Formula	Symmetry	System	Functional	ε(0)
KAgPtF6	P312	on the lattice of RbAgPtF6	DFT (r2SCAN)	6
YLu3S8	P1	-	DFT (r2SCAN)	11
tetragonal Cs2 O4 Te1	I4/mmm	-	DFT (PBEsol)	20
monoclinic Bi2 O7 Si2	C2/m	at 3 GPa	r²SCAN+D3(BJ)-ATM	16
Na2TlNbO4	I-42m	-2% biaxial strain in the (001) plane	GAM	17
HgCdC4N4S4	I-4	-1.5% uniaxial strain along [100]	DFT (r2SCAN)	7
monoclinic ordered BeZnTe1.5S0.5	Pm	-	DFT (r2SCAN)	10
monoclinic Ca1 Mg5 Se6	Cm	-	DFT (r2SCAN)	7